At the SCAN level, PtCo3Al4 in P4/mmm shows a calculated band gap of 0.00 eV.
At the HSE06 hybrid DFT level, Rb2HgTe in Fm-3m shows a calculated band gap of 2.56 eV.
According to HSE06 hybrid DFT, SrTa₂S₅O in No. 8 (+2% [001] uniaxial strain, lateral dimensions fixed) has a calculated band gap of 2.11 eV.
According to HSE06+D3(BJ), RuNO2F6 in Cmmm (at 6 GPa) has a calculated band gap of 3.48 eV.
According to optB88-vdW, Hf₂TaIr in No. 123 (fixed Hf₂TaNi cell) has a calculated band gap of 0.00 eV.
According to AM05, K₂HgGeSe₄ in No. 121 has a calculated band gap of 1.48 eV.
In the lab, Se (hexagonal, P3121) shows a band gap of 1.74 eV (300 K, direct). At the DFT-LDA level, Se in No. 67 shows a calculated band gap of 0.24 eV.
At the HSE12s level, Pb₃Si₅ in No. 25 shows a calculated band gap of 0.00 eV.
At the HISS+SOC level, Be₂PbZnTe₄ in No. 156 (fixed Be₂HgZnTe₄ cell) shows a calculated band gap of 0.77 eV.
At the DFT (PBEsol) level, ordered AuIn₀.₅Al₀.₅Te₂ in No. 82 shows a calculated band gap of 0.00 eV.
At the HSE06 hybrid DFT level, MgZnTe2 in I-42d shows a calculated band gap of 2.70 eV.
According to HISS, SrZrO3 in Imma has a calculated band gap of 5.99 eV.
According to LDA (VWN), ordered Sc₀.₅Ga₀.₅N in No. 129 has a calculated band gap of 0.33 eV.
At the BEEF-vdW level, Ba₂P₂O₇ in No. 12 (fixed Sr₂P₂O₇ cell) shows a calculated band gap of 5.17 eV.
At the r2SCAN+rVV10 level, GeSiC2 in P-6m2 (at 3 GPa) shows a calculated band gap of 1.51 eV.
At the HSE06 hybrid DFT level, TaV₃Si₂C₂ in No. 156 (fixed TaV₃Ga₂C₂ cell) shows a calculated band gap of 0.00 eV.
At the r2SCAN+D3(BJ) level, YAlO₃ in No. 62 (+2.4% [100] uniaxial strain, lateral dimensions fixed) shows a calculated band gap of 6.24 eV.
According to WC, MgLaAgIn in No. 216 has a calculated band gap of 0.00 eV.
At the SCAN level, Li2TeI6 in P-31m shows a calculated band gap of 2.11 eV.
According to HSE06 hybrid DFT, Pb2ZnSnSe4 in R-3m (on the lattice of Pb2CdSnSe4) has a calculated band gap of 0.45 eV.
At the optB86b-vdW level, Y₂LuAlO in No. 123 shows a calculated band gap of 0.00 eV.
According to AM05, WTa2Pt in P4/mmm has a calculated band gap of 0.00 eV.
At the MN15-L level, ordered In₀.₅Ga₀.₅P₀.₇₅Sb₀.₂₅ in No. 38 (remark: doubtful: the gap is so narrow that the bands may be crossed or inverted) shows a calculated band gap of 0.13 eV.
According to HSE06 hybrid DFT, SbInO₃ in No. 62 has a calculated band gap of 2.88 eV.